Simulation summary

Task: estimate the DFT-PBE result for CoO (I-4m2) (+3.6% shear strain between [110] and [001]).
Answer: mean nearest-neighbor separation 1.944 angstrom, minimum first-shell coordination distance d_min of Co 1.944 angstrom and maximum first-shell bond length around cobalt 1.956 angstrom

Task: estimate the DFT-PBE result for ordered CuIn0.5Ga0.5O2 (P-3m1) (+2% biaxial strain in the (10-10) plane, other dimensions held).
Answer: mean nearest-neighbor separation 1.956 angstrom, minimum first-shell coordination distance d_min of O 1.896 angstrom and maximum first-shell bond length around oxygen 2.119 angstrom

Q: What does DFT-PBE give for Si3GeO8 (Pmm2) (on the lattice of SnSi3O8)?
A: The mean nearest-neighbor separation is 1.830 angstrom and the average distance from the Ge site to its 6 nearest neighbors is 1.928 angstrom.

Task: estimate the DFT-PBE result for Hf4ZrCN4 (R3m) (+2% biaxial strain in the (0001) plane, other dimensions held).
Answer: mean nearest-neighbor separation 2.303 angstrom, minimum first-shell coordination distance d_min of N 2.278 angstrom and maximum first-shell bond length around nitrogen 2.356 angstrom